* cobalt (space group Fm-3m), unsupported (110) film with a thickness of 1.84 nm, made, 15-layer slab at 300 K, current in the [1-10] direction: RPBE on rescaled PBEsol geometries (remark: not checked against measurements; a lower magnetic state may have been missed) ballistic conductance per unit width 31.5 G₀/nm, G_ballistic/A 1.30 ×10¹⁵ S/m², Sharvin conductance per unit area relative to the bulk value 0.813, σ/σ_bulk (same constant τ) 0.805, ratio of majority-spin to total ballistic conductance 41 %